Simulation summary

Task: estimate the MACE-MPA-0 (machine-learned potential) result for BaSc2HfO6 in R32, no. 155.
Answer: lowest ω_opt(Γ) (< 0 if imaginary) -223.3 cm^-1

Task: estimate the PBEsol result for Co2NiSi6 in P-3m1 (-3.6% biaxial strain in the (0001) plane).
Answer: lowest ω_opt(Γ) (< 0 if imaginary) 125.0 cm^-1

Task: estimate the PET-OMAD-S (machine-learned potential) result for MgZnW2O8 in P2, no. 3.
Answer: lowest ω_opt(Γ) (< 0 if imaginary) 91.67 cm^-1

Task: estimate the PBEsol result for antiperovskite Ca3SnO in Pm-3m, no. 221 ((001) biaxial strain, ε = -0.75%).
Answer: lowest ω_opt(Γ) (< 0 if imaginary) 113.7 cm^-1

Task: estimate the PET-OMAD-S (machine-learned potential) result for GeBi2Se2Te2 in Imm2, no. 44.
Answer: lowest ω_opt(Γ) (< 0 if imaginary) -92.28 cm^-1

Task: estimate the PBEsol result for KNbWO6 in Imma, no. 74.
Answer: lowest ω_opt(Γ) (< 0 if imaginary) -136.1 cm^-1

Task: estimate the revPBE result for a nanosheet of VS2 (uniaxial ΔL/L0 = +3% along the in-plane direction orthogonal to a shortest lattice vector).
Answer: lowest ω_opt(Γ) (< 0 if imaginary) 167.6 cm^-1

Q: What does SevenNet-0 (machine-learned potential) give for Mo2Co in Fm-3m, no. 225?
A: The lowest ω_opt(Γ) (< 0 if imaginary) is -64.90 cm^-1.